Calculated properties

With r²SCAN+rVV10, we obtain for the etch step (*N)2(*NH)Si(OH) + H2O(g) + H2O(g) → (*N)(*NH)Si(OH)2 + *NH + H2O(g) (H2O breaking the Si-N back bond (to *N), with a second H2O as the proton's relay) on (0001) surface of β-Si$_{3}$N$_{4}$ terminated by NH$_{2}$ (6.0 nm⁻²) and NH (6.0 nm⁻²) (1.50 nm² slab model) (remark: not checked against measurements; a better way to the gas may need less) a desorption energy of the gas-phase product of 0.35 eV.